When PbSnBr2I2 in Pm (+2.4% biaxial strain in the (001) plane) is calculated with DFT-LDA, the calculated band gap is 1.6 eV.